Formula	Space group	Method	Bandgap E_g (QSGW + vertex) [eV]	Smallest direct gap in vertex-corrected quasiparticle self-consistent GW [eV]
LiRhSe₂	P-3m1, no. 164	QSGW with the vertex	1.17	1.35